Calculated properties

Hf(OEt)4 adsorbed on dried amorphous SiO2, with strained, exposed Si and 1.4 free OH per nm², coverage 0.34 per nm², reacted: split into HfC6H15O3 (on O and Si) and C2H5O (on Si), 1 Hf-O bond opened by ωB97M-V//r²SCAN+rVV10 (remark: the same calculation in r2SCAN+rVV10 missed its lab check; one small patch, and a learned potential made the glass; counts from the monomer, though the vapour can be largely dimers; the surface is metastable, as it has a lower form; other products may be lower) => energy change on reactive adsorption of the gas-phase molecule (negative if exothermic) -5.63 eV
Sn/Ru(0001) (single adatom), unreacted with the surface by RPBE (remark: the same calculation in r2SCAN+rVV10 missed its lab check) => binding energy relative to the free atom (positive = bound) 3.87 eV
non-crystalline HfO2 with 6.7 surface OH groups per square nanometer, reaction [C4H9S]* + HfCp2Cl2 → Cl* + [C4H9S]Hf(C5H5)2Cl (HfCp2Cl2 = dichlorobis(cyclopentadienyl)hafnium) at a full inhibitor layer of butanethiol (bound by BuSH + OH* → C4H9S* + H2O; 3.3 per nm²), less one molecule per cell,, 1.19 nm² cell by r²SCAN+rVV10 (remark: not checked against measurements; in the adsorbed product the ligand only bridges to the surface; one patch of a glass that a learned potential made) => reaction energy from the separated reactants to the adsorbed products -0.32 eV
doubly H-occupied O vacancy in amorphous indium zinc oxide (In/Zn = 1/2) by HISS (remark: a learned potential made the glass; not checked against measurements) => site-to-site standard deviation of the H incorporation energy into the vacancy from H2 gas, per H, q = 0 (empty) and q = 0 (filled), EF at the CBM 0.10 eV, site-to-site standard deviation of the H incorporation energy into the vacancy from H2 gas, per H, q = +2 (empty) and q = 0 (filled), EF at the CBM 0.62 eV
Si(110) surface with all other sites capped by H, band of the wag of SiH2 bonded to two Si (one mode per cell) at the reacting site before the step Si2H5* → SiH* + SiH4(g) (at two bonded surface atoms (Si-Si2H5 and Si-H)), 1.3 nm² cell by GGA-PBEsol (remark: not checked against measurements; rough, from few k-points) => infrared band strength per cell, summed over the two in-plane axes 15 km/mol
Si(CH3)3(N(C(CH3)(NCH(CH3)2))(CH(CH3)2)) adsorbed on Cu(111) by rev-vdW-DF2 => longest C–C bond in the adsorbed species 1.53 angstrom, d_max(C-N) within the adsorbate 1.48 angstrom, N-Si bond length of the adsorbed species 1.80 angstrom, d_max(Si-C) within the adsorbate 1.89 angstrom
one added water molecule (whole or as two hydroxyls) in amorphous InGaZnO4 of low density (5.53 g/cm³), at a site beside a void where it rests at charge 0 as two hydroxyls, with O bonded to Ga at 1.97 Å, In at 2.15 Å, and O bonded to Ga at 1.93 Å, In at 2.16 Å, Fermi level at the conduction band minimum, against water vapour by DD-PBE0 (remark: a learned potential made the glass; not checked against measurements, and a related check on crystals missed; without dispersion; one site in one model) => formation energy in charge state 0 -0.68 eV
In-Ga-Zn oxide (amorphous, 2:2:1 metal atomic ratio), O atom (bonded to 2 Ga and 1 Zn; 3.71 Å from the defect) at interstitial H (charge +1; as a hydroxyl; nearest metals Zn at 2.4 Å, In at 2.4 Å, Zn at 2.6 Å, Ga at 2.7 Å and Zn at 2.9 Å) by LAK on r²SCAN geometries (remark: such values missed their lab check; a learned potential made the glass) => ¹⁷O NMR quadrupolar coupling parameter C_Q 5.35 MHz
polar o-HfO2 with 3.12% of the cations replaced by Ba and 1.56% of the O sites left vacant as compensation, clamped to the polar phase's (111) plane at -2% biaxial strain, in its own lowest orientation, one quasi-random Hf31BaO63 cell by HSE06 on r²SCAN+rVV10 geometries (remark: not checked against measurements) => energy relative to the polar orthorhombic Pca2_1 film 0.0 meV per formula unit
oxygen-deficient ferroelectric o-phase HfO2 (Pca2_1), uncompensated, O-site vacancy fraction 3.12%, (111) film at +2% biaxial strain, Hf32O62 cell, single domain, axis 1 the long one and 3 along the polarization as counted from fluorite by r²SCAN+rVV10 => clamped-ion term e33^(0) 0.62 C/m², e33 − e33^(0), with e33^(0) the clamped-ion term -2.21 C/m², clamped-ion elastic stiffness C33 422 GPa
gaseous OsH2, name: osmium dihydride by binary-encounter-Bethe (BEB) theory on Hartree-Fock orbitals with an ωB97M-V threshold (remark: not checked against measurements; Hartree-Fock's electronic state may differ from DFT's) => total electron-impact ionization cross section at 10 eV 0.169 Å², total electron-impact ionization cross section at 12 eV 0.728 Å², total electron-impact ionization cross section at 15 eV 2.07 Å², total electron-impact ionization cross section at 20 eV 3.97 Å², total electron-impact ionization cross section at 30 eV 6.12 Å², total electron-impact ionization cross section at 50 eV 7.47 Å²
EtCpH on Mo(110), EtCpH: 1-ethylcyclopentadiene by rev-vdW-DF2 => adsorption-induced change in zero-point energy -0.07 eV, net adsorbate charge (Bader partitioning of the electron density) -1.04 e, adsorption-induced work function shift Δφ for a surface area of 1.12 nm² per adsorbate -0.83 eV, maximum harmonic vibrational wavenumber of the adsorbate 3039 cm-1
amorphous In-Ga-Zn oxide (In:Ga:Zn = 3:1:1), In atom (neighbours O at 2.10, 2.12, 2.13, 2.20 and 2.23 Å; nearest metal Zn at 2.87 Å; 2.47 Å from the defect) at interstitial H (charge +1; as a hydroxyl; nearest metals In at 2.5 Å, Zn at 2.6 Å, In at 2.8 Å, In at 2.8 Å and Zn at 2.8 Å) by r²SCAN (remark: not checked against measurements; a learned potential made the glass; includes a lasting rearrangement of the glass; without the cell's charged background, about 0.2 eV higher per unit of positive charge; with the core hole its sign may differ) => ΔEB(In 1s, initial state) with respect to the pristine-film In average 0.31 eV, initial-state indium 1s core-electron binding energy minus that of the same atom without the defect 0.23 eV
polar o-Hf0.5Zr0.5O2 with 18.8% of the cations replaced by Y and 4.69% of the O sites left vacant as compensation, stress-free, one quasi-random Hf13Zr13Y6O61 cell, single domain, axis 1 the long one and 3 along the polarization as counted from fluorite by LDA (remark: not checked against measurements; the polar phase is strongly distorted; a more distorted form of the stress-free polar phase is lower; functionals disagree widely) => piezoelectric constant e33 -0.09 C/m²
the reaction CH3CCH* → CH3CC* + H* on Al/Ni-terminated NiAl(110) by RPBE//rev-vdW-DF2 (remark: not checked against measurements) => reaction energy at infinite separation of the adsorbed species 0.50 eV
the reaction CHCC(O)CHCCC* → CHCC(O)CHC* + C2* on Ir(211) by harmonic transition-state theory on optB88-vdW//rev-vdW-DF2 (remark: the same calculation in rev-vdW-DF2 missed its lab check on barriers) => log10 of the forward rate constant in s⁻¹ at 200 °C 1.2, log10 of the forward rate constant in s⁻¹ at 300 °C 3.3, log10 of the forward rate constant in s⁻¹ at 400 °C 4.8, lg(k_rev/s⁻¹) at 300 °C, site-normalised, unit coverages -2.2
NH2/NH-terminated β-Si3N4(0001) with 6.0 NH2 nm⁻² and 6.0 NH nm⁻², C atom (in C8H11O2Si; bonded to 2 C and Si) of the adsorbed product of the step N-H* + SiPh(OMe)3 → N-SiPh(OMe)2* + MeOH, coverage 0.67 per nm² by r²SCAN ΔSCF on r²SCAN+rVV10 geometries (remark: its lab check passed, but had no case like this; the product may have lower forms) => C 1s XPS binding energy referred to the vacuum level of the surface before adsorption and calibrated to a single measured peak 288.48 eV
Si0.5Ge0.5(100)-(2×1), with one F on each dimer atom, etch step (*Si)SiF3 + F(g) → *Si• + SiF4(g) (F• breaking the last Si-Si back bond; once the site has reacted with 2 F2), at a site where one Si atom starts bonded to F at 1.56, F at 1.59, F at 1.60, Si at 2.34 Å, 1.22 nm² cell by RPBE//r²SCAN+rVV10 (remark: not checked against measurements; its electronic state is in doubt; one random arrangement of the alloy) => energy of the adsorbed products relative to the separated reactants, before desorption -4.72 eV, energy change on desorption of the gaseous product -0.21 eV
dissociation of adsorbed TiHN into adsorbed TiH and adsorbed N on the N/Ti-terminated (100) surface of TiN by rev-vdW-DF2 (remark: this method puts whole depositions too far uphill) => reaction energy at infinite separation of the adsorbed species 3.10 eV
bixbyite O3Y2, Si_{Y}-Al_{Y} pair, charge -1, C1 symmetry, local vibrational mode: the highest of 5 found about its light atoms by r²SCAN (remark: its lab check passed, but had no case like this; the structure may be metastable in r2SCAN) => ²⁸Si→³⁰Si isotope shift of the harmonic frequency for the defect's Si atom -2.8 cm-1
aqueous cleavage of the Si-O bond of Si-OH at a corner of the cube Si8O12, whose other corners bear H (a cluster model of SiO2) by HF2⁻, 3 further explicit waters, etchant at 1 mol/L, associative path by LC-ωPBE-D3(BJ)/SMD//B3LYP-D4 (remark: this method missed its lab check) => complexation free energy at 25 °C (reactant complex minus separated reactants) 19.8 kJ mol⁻¹, Gibbs free energy of the intermediate (adduct) relative to the separated reactants at 25 °C 11.7 kJ mol⁻¹, ΔG of TS2 vs. separated reactants (Si–O cleavage, 25 °C) 63.3 kJ mol⁻¹, Gibbs energy ΔG of the post-reactive complex relative to the reactants at infinite separation (25 °C) -16.1 kJ mol⁻¹
isolated slab of 5 cation layers cleaved from bulk rutile SnO2 (P42/mnm) along the (100) plane, bare by r²SCAN+rVV10 (remark: not checked against measurements) => average nearest-neighbour bond length in cation plane 1 counted inwards from the surface (mean of upper and lower faces) 2.045 angstrom, average nearest-neighbour bond length in cation plane 2 counted inwards from the surface (mean of upper and lower faces) 2.060 angstrom, average nearest-neighbour bond length in cation plane 3 counted inwards from the surface (mean of upper and lower faces) 2.061 angstrom
gas-phase electron-impact dissociative ionization SiHCl2I + e⁻ → I⁺ + SiHCl2 + 2e⁻ by r²SCAN-D4//ωB97X-D3(BJ) (remark: not checked against measurements) => thermochemical onset at 0 K 13.41 eV
C in Fd-3m, recoiling C atom, bonded to 4 C, 184-atom cell at 0 K, kicked along [-1 -0.52 -0.09], 43° from pointing at a bonded neighbour, on a line that passes 0.8 Å from the C atom 2.4 Å ahead by RPBE molecular dynamics (remark: not checked against measurements) => TDE for any surviving defect 28.4 eV